PET-OMat-S (machine-learned potential) predicts that a free-standing 2D crystal of MoSSe (remark: without LO-TO splitting) has a highest optical phonon frequency at Γ of 415 cm⁻¹. PBEsol predicts that BaPbHf$_2$O$_6$ in P4/mmm (-1.6% equibiaxial strain in (001)) has an ε$_{zz}$ (z normal to the (001) plane) of 0.866 %. vdW-DF2 predicts that Ag3Sb in P-6m2 (-1% biaxial strain in the (0001) plane) has an E$_{strain}$ of 0.656 meV/atom and an average of the two in-plane principal stresses (tension taken as positive) of -0.625 GPa. PBE gives TaWCN in Pmm2 (uniaxial strain ∥ [001]: +3%) an a-axis length of 2.860 angstrom, a lattice parameter b of 2.929 angstrom, a unit-cell edge length c of 5.252 angstrom, a ρ$_{calc}$ of 14.75 g/cm3, a mean NN distance of 2.215 angstrom and a min. Ta–1NN distance of 2.249 angstrom.